Simulation summary

| Formula | Symmetry | Case | Theory | Remark | Result |
|---|---|---|---|---|---|
| α-cristobalite SiO2(101) slab with 4.9 surface NH2 sites per nm² | - | reaction N-H* + SiH(NMe2)3 → N-SiH(NMe2)2* + HNMe2 (first ligand exchange), periodic cell with a 1.63 nm² cross section | r²SCAN+rVV10 | the surface is metastable, as it has a lower form | ZPVE correction to ΔE‡ referenced to the adsorbed reactants -0.05 eV; zero-point correction to E_TS − E(separated reactants) -0.05 eV; ZPE correction to the pre-reaction adsorption energy 0.00 eV; vibrational zero-point energy of the separated products relative to the separated reactants -0.02 eV |
| monoclinic HfO2 | P21/c, no. 14 | Tc replacing Hf, charge +2, spin 1/2, about C1 symmetry, nucleus: O with 1 Tc at 1.82 Å and 2 Hf at 2.24 to 2.25 Å, 1.82 Å from the atom with the most spin | HSE06 hybrid DFT | - | ¹⁷O A_iso 1.80 MHz; anisotropic ¹⁷O hyperfine coupling constant b (A∥ = a + 2b) -12.1 MHz; eQV_zz/h at the ¹⁷O nucleus 5.15 MHz; asymmetry of the EFG tensor 0.48; spin density integrated over the atom's Voronoi cell 0.022 electrons; site-projected net spin of p character (PAW sphere) 0.003 electrons |